Calculated properties

## tetragonal Sc2TeSe3 (#115)
DFT-PBEsol results
compression modulus: 81 GPa

## trigonal Mg3AuCu2 (#164)
DFT-PBEsol results
compression modulus: 82 GPa